{"formula": "CsMgI3", "sg": "P63/mmc", "case": "Br substituting for I, 1 in 18", "xc": "DFT-r2SCAN", "lattice constant a [Å]": 8.278, "lattice constant c [Å]": 7.010, "mean distance from the doped site to its 2 nearest neighbours [Å]": 2.658, "change in volume per atom [%]": -1.006}
{"formula": "monoclinic ZrWS3Se", "sg": "#6", "xc": "r²SCAN+rVV10", "volume [Å³/atom]": 20.6}
{"formula": "MgGeO3 ilmenite", "case": "substitutional Si on the Mg site (Si_{Mg}), 1 out of 8", "xc": "DFT-HSE06", "lattice constant a [Å]": 4.931, "lattice constant c [Å]": 14.16, "mean distance from the doped site to its 6 nearest neighbours [Å]": 2.261, "change in volume per atom [%]": 2.728}
{"formula": "monoclinic TaNbCo2", "sg": "#11", "case": "(010)-oriented surface, film thickness 7.8 Å", "xc": "DFT (LDA)", "remark": "doubtful: it includes the strain energy of another functional's geometry", "surface energy [J/m2]": 2.90}
{"formula": "tetragonal Mn2FeGeN", "sg": "#140", "case": "substitutional Si on the Ge site (Si_{Ge}), 1 out of 8", "xc": "DFT-PBEsol", "remark": "doubtful", "net spin moment of the cell [μB]": 1.025}
{"formula": "monoclinic MgY2F8", "sg": "#12", "case": "(110)-oriented surface, film thickness 11.0 Å", "xc": "vdW-DF-cx", "electron affinity [eV]": 1.12}
{"formula": "NiAgCu4Al2", "sg": "R3m", "case": "(11-20) surface, 8.3 Å film", "xc": "SG4", "remark": "doubtful", "density of states within about 0.2 eV of the Fermi level [states/eV per atom]": 0.403}
{"formula": "rhombohedral AgTaCl6", "sg": "#148", "xc": "DFT-HSE06", "calculated widest gap near the Fermi level [eV]": 3.129, "calculated gap between filled and empty levels [eV]": 3.129}
{"formula": "hexagonal V4AuC2S", "sg": "#187", "case": "(11-20)-oriented surface, film thickness 7.5 Å", "xc": "DFT-r2SCAN", "surface energy [J/m2]": 2.25}
{"formula": "cubic Nb3W5", "sg": "#229", "case": "neutral W-on-Nb antisite (W_{Nb}), periodic cell with 32 atoms", "xc": "r²SCAN+D3(BJ)", "density of states within about 0.4 eV of the Fermi level [states/eV per atom]": 0.464}
{"formula": "rhombohedral CaAu2Zn2Ga2", "sg": "#166", "xc": "DFT-r2SCAN", "density of states within about 0.4 eV of the Fermi level [states/eV per atom]": 0.346}
{"formula": "rhombohedral BaMgAuZn", "sg": "#160", "case": "(11-20)-oriented surface, film thickness 9.4 Å", "xc": "r²SCAN+SOC", "surface energy [J/m2]": 0.70}